compound & space group & case & theory & result \\
\hline
diamond-cubic germanium & - & substitutional cadmium dopant (Cd$_{Ge}$) & DFT-HSE06 & distance from the Cd atom to its nearest neighbour, Ge (charge 0) 2.49 Å; displacement of the Cd atom from the lattice site (charge 0) 0.02 Å; distance from the Cd atom to its nearest neighbour, Ge (charge -1) 2.49 Å; displacement of the Cd atom from the lattice site (charge -1) 0.01 Å \\
zinc-blende GeSi & F-43m & Cd on Si's site & DFT-HSE06 & distance from the Cd atom to its nearest neighbour, Ge (charge +1) 2.52 Å; displacement of the Cd atom from the lattice site (charge +1) 0.03 Å; distance from the Cd atom to its nearest neighbour, Ge (charge 0) 2.49 Å; displacement of the Cd atom from the lattice site (charge 0) 0.01 Å; distance from the Cd atom to its nearest neighbour, Ge (charge -1) 2.49 Å; displacement of the Cd atom from the lattice site (charge -1) 0.01 Å \\